First-principles data

compound & symmetry & case & method & lattice contribution to the c-axis thermal conductivity at room temperature from Boltzmann transport theory at the r2SCAN level [W/(m·K)] \\
\hline
CuCdBeGaTe4 & I-4 & temperature: 300 & r2SCAN+rVV10 & 6.65 \\